Computed values

formula & symmetry & method & bulk modulus B_0 [GPa] \\
\hline
CoAsS & Pmn21 & r2SCAN & 141 \\